Simulation summary

H* on Mo(110) with 12.5 pre-adsorbed NH* per nm², slab area 1.12 × 10⁻¹⁴ cm² per cell by rev-vdW-DF2 => shortest H–Mo bond length between adsorbate and surface 1.91 Å